DFT results

Formula  System  Theory  Remark  ⁷¹Ga quadrupolar coupling constant C_Q [MHz]
non-crystalline InGaZnO₄ formed by cooling at 3 kelvin per picosecond  Ga atom (bonded to 4 O at 1.83 to 1.89 Å), sample 2, generated by quenching, no defect introduced  HSE06 on r2SCAN geometries  such values missed their lab check; a learned potential made the glass  -6.4